{"compound": "clean tungsten (110) surface", "system": "reaction [S]* + Si2Cl6 → Cl* + [S]Si(SiCl3)Cl2* at a full inhibitor layer of butanethiol (bound by BuSH → C4H9* + S* + ½ H2; 2.7 per nm²), 1.48 nm² cell", "method": "r²SCAN+rVV10", "remark": "not checked against measurements; the separated products may be too high", "overall reaction energy, separated reactants to separated products [eV]": 3.71}
{"compound": "amorphous TiO2 with 4.1 OH/nm²", "system": "reaction [C4H12NSi]* + Ru(tmm)(CO)3 → [C4H12NSi]Ru(tmm)(CO)2* + CO (Ru(tmm)(CO)3 = tricarbonyl(trimethylenemethane)ruthenium) at a full inhibitor layer of bis(dimethylamino)dimethylsilane (bound by SiMe2(NMe2)2 + H* → SiC4H12N* + C2H7N; 2.0 per nm²), less one molecule per cell,, 1.46 nm² cell", "method": "ωB97M-V//r²SCAN+rVV10", "remark": "not checked against measurements; one patch of a glass that a learned potential made", "final-state energy with products adsorbed, relative to reactants at infinite separation [eV]": 0.67, "overall reaction energy, separated reactants to separated products [eV]": 0.95}
{"compound": "F-covered Ge(111)", "system": "reaction H(g) + F* → HF(g) (abstraction by a radical) at a surface Ge atom, 1.25 nm² cell", "method": "rev-vdW-DF2//r²SCAN+rVV10", "remark": "not checked against measurements", "reaction energy ΔE, separated reactants → separated products [eV]": -1.98}
{"compound": "clean cobalt (0001) surface", "system": "reaction Hf(NMe2)4 → C8H23HfN4* + H* (by C-H scission; Hf(NMe2)4 = tetrakis(dimethylamido)hafnium) at a full inhibitor layer of (dimethylamino)trimethylsilane (bound by SiMe3(NMe2) → SiC5H14N* + ½ H2; 2.0 per nm²), less one molecule per cell,, 1.47 nm² cell", "method": "rev-vdW-DF2//r²SCAN+rVV10", "remark": "not checked against measurements", "final-state energy with products adsorbed, relative to reactants at infinite separation [eV]": -1.66}